DFT results

crystal  space group  case  functional  remark  specific surface energy [J/m2]
intermetallic Cu$_{3}$Sn(10$\bar{1}$0) surface  P6$_{3}$/mmc  4.8 Å film  HSE06  doubtful: it includes the strain energy of another functional's geometry  0.83
barium cerium nitride (BaCeN$_{2}$)  P6$_{3}$/mmc  (11$\bar{2}$0) surface, 5.5 Å film  HSE06  -  0.85
intermetallic Y$_{4}$Ag$_{2}$ZnAl(10$\bar{1}$0) surface  R$\bar{3}$m  7.3 Å film  HSE06  doubtful: it includes the strain energy of another functional's geometry  1.25
PrCrO4  I41/amd  (100) surface, 3.6 Å film  r2SCAN  doubtful: it includes the strain energy of another functional's geometry  0.37